C9H14O4S in P-1 by r²SCAN+rVV10 shifted to the HSE06 gap => onset of direct absorption at 1 per μm 7.08 eV, theoretical onset above band gap 1.50 eV, onset of direct absorption at 10 per μm 7.12 eV, direct absorption at 589 nm 0.00 per μm, efficiency of an ideal solar cell 0.5 μm thick by direct absorption 0.0 %
NaUO2F2 in P21/c by r²SCAN+U shifted to the HSE06 gap => onset of direct absorption at 1 per μm 4.10 eV, theoretical onset above band gap 0.17 eV, onset of direct absorption at 10 per μm 5.23 eV, direct absorption at 589 nm 0.00 per μm, efficiency of an ideal solar cell 0.5 μm thick by direct absorption 0.0 %
Hg3Cs2Cl8 in C2/m by r²SCAN+rVV10 shifted to the HSE06 gap => onset of direct absorption at 1 per μm 4.37 eV, theoretical onset above band gap 0.18 eV, onset of direct absorption at 10 per μm 4.67 eV, direct absorption at 589 nm 0.00 per μm, efficiency of an ideal solar cell 0.5 μm thick by direct absorption 0.0 %
C24H23BrO3 in P1 by r²SCAN+rVV10 shifted to the HSE06 gap => onset of direct absorption at 1 per μm 3.79 eV, theoretical onset above band gap 0.16 eV, onset of direct absorption at 10 per μm 4.16 eV, direct absorption at 589 nm 0.00 per μm, efficiency of an ideal solar cell 0.5 μm thick by direct absorption 0.2 %
InSmRb2I6 in R3 by r²SCAN+rVV10 shifted to the HSE06 gap (remark: 4f levels left out) => onset of direct absorption at 1 per μm 3.07 eV, theoretical onset above band gap 0.02 eV, onset of direct absorption at 10 per μm 3.28 eV, direct absorption at 589 nm 0.00 per μm, efficiency of an ideal solar cell 0.5 μm thick by direct absorption 3.6 %
C28H18Cl6 in P-1 by r²SCAN+rVV10 shifted to the HSE06 gap => onset of direct absorption at 1 per μm 4.58 eV, theoretical onset above band gap 0.02 eV, onset of direct absorption at 10 per μm 4.81 eV, direct absorption at 589 nm 0.00 per μm, efficiency of an ideal solar cell 0.5 μm thick by direct absorption 0.0 %
Pb2OF2 in P42/nmc by r²SCAN shifted to the HSE06 gap => onset of direct absorption at 1 per μm 4.09 eV, theoretical onset above band gap 0.25 eV, onset of direct absorption at 10 per μm 4.45 eV, direct absorption at 589 nm 0.00 per μm, efficiency of an ideal solar cell 0.5 μm thick by direct absorption 0.0 %
C6H4Br2O in P21/c by r²SCAN+rVV10 shifted to the HSE06 gap => onset of direct absorption at 1 per μm 4.77 eV, theoretical onset above band gap 0.15 eV, onset of direct absorption at 10 per μm 4.86 eV, direct absorption at 589 nm 0.00 per μm, efficiency of an ideal solar cell 0.5 μm thick by direct absorption 0.0 %
(CH3NH3)2AgInBr6 in P-3 by r²SCAN+rVV10 shifted to the HSE06 gap => onset of direct absorption at 1 per μm 4.39 eV, theoretical onset above band gap 0.96 eV, onset of direct absorption at 10 per μm 4.96 eV, direct absorption at 589 nm 0.00 per μm, efficiency of an ideal solar cell 0.5 μm thick by direct absorption 0.4 %
SrThP2O8 in C2 by r²SCAN shifted to the HSE06 gap => onset of direct absorption at 1 per μm 7.14 eV, theoretical onset above band gap 0.12 eV, onset of direct absorption at 10 per μm 7.41 eV, direct absorption at 589 nm 0.00 per μm, efficiency of an ideal solar cell 0.5 μm thick by direct absorption 0.0 %
BeRbAsO4 in Pna21 by r²SCAN shifted to the HSE06 gap => onset of direct absorption at 1 per μm 6.86 eV, theoretical onset above band gap 0.84 eV, onset of direct absorption at 10 per μm 7.29 eV, direct absorption at 589 nm 0.00 per μm, efficiency of an ideal solar cell 0.5 μm thick by direct absorption 0.0 %
tetragonal HfSrO3 in I4/mcm by r²SCAN shifted to the HSE06 gap => onset of direct absorption at 1 per μm 5.88 eV, theoretical onset above band gap 0.16 eV, onset of direct absorption at 10 per μm 6.31 eV, direct absorption at 589 nm 0.00 per μm, efficiency of an ideal solar cell 0.5 μm thick by direct absorption 0.0 %
Cs2Pa3PuO12 in R-3m by r²SCAN shifted to the HSE06 gap => onset of direct absorption at 1 per μm 2.90 eV, theoretical onset above band gap 0.06 eV, onset of direct absorption at 10 per μm 3.14 eV, direct absorption at 589 nm 0.00 per μm, efficiency of an ideal solar cell 0.5 μm thick by direct absorption 5.7 %
AgBF4 in Pnma by r²SCAN shifted to the HSE06 gap => onset of direct absorption at 1 per μm 6.44 eV, theoretical onset above band gap 1.09 eV, onset of direct absorption at 10 per μm 9.02 eV, direct absorption at 589 nm 0.00 per μm, efficiency of an ideal solar cell 0.5 μm thick by direct absorption 0.0 %
Li5VO4 in P-1 by r²SCAN+U shifted to the HSE06 gap => onset of direct absorption at 1 per μm 3.23 eV, theoretical onset above band gap 0.06 eV, onset of direct absorption at 10 per μm 5.31 eV, direct absorption at 589 nm 0.00 per μm, efficiency of an ideal solar cell 0.5 μm thick by direct absorption 0.9 %
TiGd2O5 in P21/c by r²SCAN shifted to the HSE06 gap => onset of direct absorption at 1 per μm 5.71 eV, theoretical onset above band gap 0.19 eV, onset of direct absorption at 10 per μm 6.04 eV, direct absorption at 589 nm 0.00 per μm, efficiency of an ideal solar cell 0.5 μm thick by direct absorption 0.0 %
NpTl2O2Cl4 in C2/m by r²SCAN+rVV10 shifted to the HSE06 gap => onset of direct absorption at 1 per μm 3.31 eV, theoretical onset above band gap 0.51 eV, onset of direct absorption at 10 per μm 3.95 eV, direct absorption at 589 nm 0.00 per μm, efficiency of an ideal solar cell 0.5 μm thick by direct absorption 2.3 %
Hg3CsCl7 in C2/m by r²SCAN+rVV10 shifted to the HSE06 gap => onset of direct absorption at 1 per μm 3.65 eV, theoretical onset above band gap 0.19 eV, onset of direct absorption at 10 per μm 4.20 eV, direct absorption at 589 nm 0.00 per μm, efficiency of an ideal solar cell 0.5 μm thick by direct absorption 0.7 %
Rb2U3O14Te2 in P-1 by r²SCAN shifted to the HSE06 gap => onset of direct absorption at 1 per μm 4.15 eV, theoretical onset above band gap 0.25 eV, onset of direct absorption at 10 per μm 4.59 eV, direct absorption at 589 nm 0.00 per μm, efficiency of an ideal solar cell 0.5 μm thick by direct absorption 0.0 %
CuMg2WO6 in P1 by r²SCAN shifted to the HSE06 gap => onset of direct absorption at 1 per μm 3.12 eV, theoretical onset above band gap 0.03 eV, onset of direct absorption at 10 per μm 3.58 eV, direct absorption at 589 nm 0.00 per μm, efficiency of an ideal solar cell 0.5 μm thick by direct absorption 3.2 %
high-temperature monoclinic BiPO4 by r²SCAN shifted to the HSE06 gap => onset of direct absorption at 1 per μm 5.66 eV, theoretical onset above band gap 0.37 eV, onset of direct absorption at 10 per μm 5.79 eV, direct absorption at 589 nm 0.00 per μm, efficiency of an ideal solar cell 0.5 μm thick by direct absorption 0.0 %
C11H10N2O6 in P-1 by r²SCAN+rVV10 shifted to the HSE06 gap => onset of direct absorption at 1 per μm 3.38 eV, theoretical onset above band gap 0.01 eV, onset of direct absorption at 10 per μm 3.38 eV, direct absorption at 589 nm 0.00 per μm, efficiency of an ideal solar cell 0.5 μm thick by direct absorption 1.5 %
GaC5NH5I3 in P-1 by r²SCAN+rVV10 shifted to the HSE06 gap => onset of direct absorption at 1 per μm 3.93 eV, theoretical onset above band gap 0.06 eV, onset of direct absorption at 10 per μm 4.44 eV, direct absorption at 589 nm 0.00 per μm, efficiency of an ideal solar cell 0.5 μm thick by direct absorption 0.1 %
Sn3AsO4F3 in R3 by r²SCAN shifted to the HSE06 gap => onset of direct absorption at 1 per μm 4.69 eV, theoretical onset above band gap 0.04 eV, onset of direct absorption at 10 per μm 4.92 eV, direct absorption at 589 nm 0.00 per μm, efficiency of an ideal solar cell 0.5 μm thick by direct absorption 0.0 %
AgHI in C2/m by r²SCAN shifted to the HSE06 gap with spin–orbit coupling => onset of direct absorption at 1 per μm 3.00 eV, theoretical onset above band gap 0.02 eV, onset of direct absorption at 10 per μm 4.05 eV, direct absorption at 589 nm 0.00 per μm, efficiency of an ideal solar cell 0.5 μm thick by direct absorption 4.3 %
CdTlKF4 in I4mm by r²SCAN shifted to the HSE06 gap => onset of direct absorption at 1 per μm 5.16 eV, theoretical onset above band gap 0.00 eV, onset of direct absorption at 10 per μm 5.18 eV, direct absorption at 589 nm 0.00 per μm, efficiency of an ideal solar cell 0.5 μm thick by direct absorption 0.0 %
Gd5Y3O12 in I212121 by r²SCAN shifted to the HSE06 gap => onset of direct absorption at 1 per μm 5.38 eV, theoretical onset above band gap 0.08 eV, onset of direct absorption at 10 per μm 6.12 eV, direct absorption at 589 nm 0.00 per μm, efficiency of an ideal solar cell 0.5 μm thick by direct absorption 0.0 %
Na2RbPS4 in P-421c by r²SCAN+rVV10 shifted to the HSE06 gap => onset of direct absorption at 1 per μm 4.33 eV, theoretical onset above band gap 0.73 eV, onset of direct absorption at 10 per μm 5.29 eV, direct absorption at 589 nm 0.00 per μm, efficiency of an ideal solar cell 0.5 μm thick by direct absorption 0.0 %
K3NaSe2O6 in P-3m1 by r²SCAN shifted to the HSE06 gap => onset of direct absorption at 1 per μm 5.75 eV, theoretical onset above band gap 0.20 eV, onset of direct absorption at 10 per μm 5.85 eV, direct absorption at 589 nm 0.00 per μm, efficiency of an ideal solar cell 0.5 μm thick by direct absorption 0.0 %
PtK4P2S8 in P-1 by r²SCAN+rVV10 shifted to the HSE06 gap => onset of direct absorption at 1 per μm 3.39 eV, theoretical onset above band gap 0.18 eV, onset of direct absorption at 10 per μm 4.06 eV, direct absorption at 589 nm 0.00 per μm, efficiency of an ideal solar cell 0.5 μm thick by direct absorption 1.4 %
InNaRb2Br6 in I4/m by r²SCAN+rVV10 shifted to the HSE06 gap => onset of direct absorption at 1 per μm 3.72 eV, theoretical onset above band gap 0.21 eV, onset of direct absorption at 10 per μm 4.26 eV, direct absorption at 589 nm 0.00 per μm, efficiency of an ideal solar cell 0.5 μm thick by direct absorption 0.5 %
Pb6BAs5O20 in P-4 by r²SCAN shifted to the HSE06 gap => onset of direct absorption at 1 per μm 4.59 eV, theoretical onset above band gap 0.13 eV, onset of direct absorption at 10 per μm 5.15 eV, direct absorption at 589 nm 0.00 per μm, efficiency of an ideal solar cell 0.5 μm thick by direct absorption 0.0 %